DFT results

Q: What does PBE0 give for a complex of F in an interstitial position and H in an interstitial position (F_i–H_i) in InGaZnO4 (indium gallium zinc oxide) (P2/m) (an ordered alloy) (remark: F_i can rearrange into a lower defect)?
A: The pair binding energy (F_i⁰ + H_i¹⁺ -> (F_i-H_i)¹⁺, positive if bound) is 0.41 eV and the pair binding energy (F_i¹⁻ + H_i¹⁺ -> (F_i-H_i)⁰, positive if bound) is 0.76 eV.

Task: estimate the PBE0 result for a complex of a substitutional Fe impurity at the Ga site and H in an interstitial position (Fe_Ga–H_i) in monoclinic gallium sesquioxide.
Answer: pair binding energy (Fe_Ga¹⁺ + H_i¹⁺ -> (Fe_Ga-H_i)²⁺, positive if bound) -0.31 eV, pair binding energy (Fe_Ga⁰ + H_i¹⁺ -> (Fe_Ga-H_i)¹⁺, positive if bound) 0.02 eV and pair binding energy (Fe_Ga¹⁻ + H_i¹⁺ -> (Fe_Ga-H_i)⁰, positive if bound) 0.70 eV